r²SCAN ΔSCF on r²SCAN+rVV10 geometries predicts that a surface Ni atom (bonded to H and 4 Si, and to B of the adsorbate; 0.2 Å above the adsorbate-free surface's top heavy atom) beside intact adsorbed BH3 on clean (010)-oriented NiSi surface (Pnma convention, b shorter than a and c) (adsorption density 0.89 nm⁻²) (remark: its lab check passed, but had no case like this; the thin slab distorts; the surface is metastable, as it has a lower form) has a Ni 2p3/2 CLS relative to the substrate component of -0.64 eV, an initial-state contribution to the substrate-referenced nickel 2p3/2 binding-energy shift of -0.66 eV and a final-state contribution to the Ni 2p3/2 core-level shift relative to the substrate peak of 0.02 eV.
r²SCAN molecular dynamics predicts that the recoil ejection of SiH2F from the surface of Si(110), with one H on each top Si atom, then modified (added HF: 3.2 per nm²) (kick along the outward normal to the group SiH2F as a whole, which has 1 Si-Si bond to the surface and whose Si lies 0.95 Å below the highest atom, 1.25 nm² cell at 0 K, one trajectory after a recoil of 5.3 eV) has a SiH2F displacement along the outward normal at t = 148.3 fs of 3.52 angstrom.
r²SCAN gives a free-standing (11-20) slab, 1.13 nm thick, of MoP (molybdenum phosphide) (P-6m2, #187) (7 layers of atoms, upper face decorated with ordered chlorine adatoms at an areal density of 5.6 nm⁻²) (remark: this method missed its lab check on elements' work functions; magnetic here, unlike the bulk, perhaps spuriously) a work function Φ averaged over both faces of 4.73 eV.
LAK on r²SCAN geometries gives an In atom (bonded to 6 O; to 5 O without the defect; 3.37 Å from the defect) at an O vacancy (charge +2; the missing O was bonded to 3 Ga; nearest metals Ga at 2.1 Å, Ga at 2.4 Å, Ga at 2.5 Å, In at 3.2 Å and Ga at 3.3 Å) in amorphous indium-gallium oxide (1:2 In:Ga) (remark: such values missed their lab check, which had only other elements; a learned potential made the glass) a QCC C_Q for In-115 of -113 MHz.
ωB97X-D3(BJ) gives gaseous Co(Me-amd)(NH2NH) (Me-amd: N,N'-dimethylacetamidinate) (remark: a ground state's spin is unsure) a μ of 1.72 D.
GGA-PBEsol predicts that a random distribution of interstitial oxygen in Ni3Al (trinickel aluminide) (Pm-3m, #221) (2.9 per 100 host sites, ferromagnetic initial configuration) (remark: any ferromagnetism of this host is weak, and may not be real) has an average local moment magnitude of 0.13 Bohr magnetons and a largest local magnetic moment magnitude of 0.23 Bohr magnetons.
r²SCAN gives Ru replacing Al (RuAl) in AuAl2 (purple plague) (Fm-3m, #225) (remark: not checked against measurements) a dissolution energy of Ru with elemental bulk Ru and Al as reference states of 2.20 eV.
B3LYP-D4/C-PCM gives the In2O3 cluster model InF2(H2O)-OIn(OH)2(H2O) in the intermediate state of its In–O bond-breaking reaction with H3PO4 in water (3 further explicit waters, etchant at 1 mol/L, a path on which the metal first binds the new group; at this point: with the bond whole and a new group other than water on the metal) an In(central)–O(leaving) bond length of 2.158 angstrom.
HSE06 ΔSCF on r²SCAN geometries predicts that a Ga atom (with a share of the trapped electrons; neighbours O at 1.88, 1.91 and 1.94 Å; nearest metal Ga at 2.50 Å; 1.63 Å from the defect) at an O vacancy (charge 0; the missing O was bonded to 3 Ga; nearest metals Ga at 1.5 Å, Ga at 1.6 Å, Ga at 2.1 Å, Ga at 3.2 Å and Ga at 3.4 Å) in Ga2O3 with an amorphous structure (remark: not checked against measurements; a learned potential made the glass) has a gallium 2p core-level binding energy minus its mean value in the film without defects of -0.43 eV.
rev-vdW-DF2//r²SCAN+rVV10 gives the reaction N-Si(SiCl3)(NH2)2* + NH3 → N-Si(NH2)3* + SiHCl3 (co-reactant's ligand exchange; following N-H* + Si2Cl6 → N-Si(SiCl3)Cl2* + HCl and then N-Si(SiCl3)Cl2* + NH3 → N-Si(SiCl3)Cl(NH2)* + HCl and then N-Si(SiCl3)Cl(NH2)* + NH3 → N-Si(SiCl3)(NH2)2* + HCl; the grafted Si is bonded to one NH of the surface; SiCl3 = trichlorosilyl) on β-Si3N4(0001) slab with 6.0 NH2 and 6.0 NH surface sites per nm² (calculated in a cell of 1.50 square nanometers) (remark: not checked against measurements) a pre-reaction adsorption energy (negative = energetically favorable) of -0.40 eV, an energy of reaction ΔEr (reactants and products both separated) of -0.22 eV, an energy of reaction with all products still adsorbed, relative to the isolated reactants of -0.82 eV and a ΔE_des (gaseous product) of 0.60 eV.
optB88-vdW//rev-vdW-DF2 predicts that scission of chemisorbed SiBr into Br and Si adatoms on Si-terminated Mo5Si3(110) (remark: the same calculation in rev-vdW-DF2 missed its lab check) has a forward barrier Ea,fwd, referenced to the adsorbed reactant of 0.75 eV.
r²SCAN gives the V_Co–N complex in CoSi (cobalt monosilicide) (P2_13, #198) (N adjacent to 3 Si and 1 Co) a q_Bader(N) of -2.11 e and a nitrogen atomic volume V from Bader partitioning of 11.1 Å3.
HSE predicts that a complex of Si replacing Y and Zr replacing Y (SiY–ZrY) in cubic yttria (Ia-3, #206) (charge +1, spin 1/2, on the Y site with 6 O at a mean 2.28 Å and the Y site with 6 O at a mean 2.28 Å, about C1 symmetry, nucleus: Zr with 6 O at 2.05 to 2.76 Å, part of the defect and with the most spin) (remark: hardly checked against measurements for such a metal; this charge is never the stable one; the orbital term is left out, and may be large; the isotropic part lacks core polarization) has an axial hyperfine parameter b of ⁹¹Zr (defined by A∥ = a + 2b) of -13.0 MHz.
B3LYP-D4/C-PCM gives the aqueous AlF2(H2O)-NHAl(OH)2(H2O) + H3PO4 reaction (Al–N cleavage, AlN cluster model) (3 additional explicit waters, etchant concentration 1 mol/L, via initial coordination of the entering group to the metal) (remark: this method missed its lab check; rough, as its top isn't a saddle; the metal has fewer neighbors than in many solids, so may react far more easily than its film; the metal may hold too few waters; ωB97M-V's barriers on metals are below measured ones; forms with a further bridge, which can be much lower, were left out) a Gibbs free energy rise ΔG (25 °C, between the two barrier-defining points of ωB97M-V) of 50.0 kJ mol⁻¹.
r²SCAN on HSE06 geometries gives Mn on Ga's site next to interstitial Li in wurtzite GaN (P63mc) (charge +1, spin 2, about C1 symmetry, nucleus: N with 1 Li at 1.93 Å, 3 Ga at 1.95 to 1.99 Å and 1 Mn at 2.13 Å, 2.13 Å from the atom with the most spin) (remark: in a test radical the isotropic part was over 25% off the all-electron value) an isotropic part of the nitrogen-14 hyperfine tensor of 6.60 MHz and a ¹⁴N anisotropic hyperfine constant b (A∥ = a + 2b) of 0.69 MHz.
r²SCAN+rVV10 predicts that the ligand transfer F* + SiI(CH3)3 → I* + SiF(CH3)3, which hands I to a top Zn atom (originally bonded to 4 F and 1 O) on fluorinated wurtzite ZnO(10-10), with 11.9 F per nm² (1.34 nm² cell) (remark: not checked against measurements; the surface is metastable, as it has a lower form) has an adsorption energy of the reactant in the initial state, negative when bound of -0.84 eV, a reaction energy at infinite separation of both reactants and products of -1.33 eV, an energy of the adsorbed products relative to the separated reactants, before desorption of -1.91 eV and an E_des(product) of 0.58 eV.
B2GP-PLYP-D3(BJ)//ωB97X-D3(BJ) gives the gas-phase dissociative ionization e⁻ + Pd(OH)(dmap) → Pd(dmap)⁺ + OH + 2 e⁻ (dmap: 1-dimethylamino-2-propoxo) (remark: not checked against measurements) an Eth (thermochemical, 0 K) of 9.55 eV.
PBEsol on r²SCAN geometries gives Nb diffusion by exchange with a vacancy in Ni-Al compound Ni2Al3 (P-3m1, #164) (Al-site substitutional–vacancy pair, vacancy also on the Al site) (remark: the same calculation in r2SCAN missed its lab check; a structure wasn't relaxed in its final electronic state; an upper bound) a diffusion activation energy at constant vacancy concentration of 0.40 eV.
harmonic transition-state theory on optB88-vdW//rev-vdW-DF2 predicts that the reaction IrCp(CO)2* → IrCp(CO)* + CO* on Ir(211) precovered with 7.7 CO per nm² (1.82 nm² of surface per periodic cell) (remark: the same calculation in rev-vdW-DF2 missed its lab check on clean surfaces' barriers; an adsorbate's ring lies on the surface, and has nearly left its metal; an adsorbed state may be short-lived; may be too fast, as any rise to the separated fragments isn't counted) has a log10 of the forward rate constant in s⁻¹ at 200 °C of 12.1, a log10 of the forward rate constant in s⁻¹ at 300 °C of 12.2 and a log10 of the forward rate constant in s⁻¹ at 400 °C of 12.3.
HSE gives interstitial O near the HfO2/Si(001) interface (7.1 Å into the amorphous HfO2 from interface 2, the lower (001) face of Si against HfO2, bonded to 2 Hf + 1 O at charge 0, bonded to 3 Hf at charge -2, Fermi level at the VBM of Si, against O2 molecules) (remark: one site in one model; includes a wider rearrangement of the stack; not converged with the cell's size; its depth differs with its charge; not checked against measurements) a formation energy for a defect charge of -2 of -1.14 eV.
HSE06 ΔSCF on r²SCAN geometries predicts that a complex of Ba replacing Hf and F replacing O (BaHf–FO) in monoclinic hafnia (charge -3, on the O site with 3 Hf at 2.04 to 2.14 Å, atom: Hf with 1 F at 2.04 Å and 6 O at 2.11 to 2.32 Å, 2.0 Å from the defect) (remark: such values missed their lab check, which had only other elements; the frozen core may make Hf's shifts 10 to 20% too large) has a binding-energy shift of the Hf 4f photoemission peak from its position in the defect-free material of -1.79 eV.
r²SCAN ΔSCF gives Ta on Hf's site next to interstitial O in HfZrO4 (Pc) (polar orthorhombic phase, Hf and Zr in alternate (001) planes, charge -1, atom: Hf with 8 O at 2.05 to 2.36 Å, 4.2 Å from the defect) (remark: such values missed their lab check, which had only other elements; the frozen core may make Hf's shifts 10 to 20% too large) a binding-energy shift of the Hf 4f photoemission peak from its position in the defect-free material of -0.08 eV, an initial-state Hf 4f binding-energy shift with respect to the pristine crystal of -0.02 eV and a screening contribution to the Hf 4f binding-energy shift with respect to the pristine crystal of -0.06 eV.
HSE06 on r²SCAN geometries gives the 36 In atoms in amorphous In-Ga-Zn oxide (In:Ga:Zn = 3:2:1) (defect-free, quenched sample 5) (remark: such values missed their lab check, which had only other elements; a learned potential made the glass) a mean abs(C_Q) of In-115 over all sites of 231 MHz, a mean abs(C_Q) of ¹¹⁵In (3 sites, In–O CN = 4) of 275 MHz, a mean abs(C_Q) of ¹¹⁵In (7 sites, In–O CN = 5) of 278 MHz and a mean abs(C_Q) of ¹¹⁵In (26 sites, In–O CN = 6) of 214 MHz.
PBEsol on HSE06 geometries gives Nb on Zr's site next to a vacancy of O in monoclinic ZrO2 (P21/c) (charge +2, spin 1/2, on the O site with 3 Zr at a mean 2.09 Å, about C1 symmetry, nucleus: O with 1 Nb at 2.00 Å and 3 Zr at 2.19 to 2.32 Å, 2.0 Å from the atom with the most spin) an isotropic hyperfine interaction with the oxygen-17 nucleus of -4.78 MHz, an anisotropic ¹⁷O hyperfine coupling constant b (A∥ = a + 2b) of -4.34 MHz, a ¹⁷O quadrupole coupling constant of 1.38 MHz and a ∫(ρ↑ − ρ↓) dV over the atom's Voronoi cell of 0.028 electrons.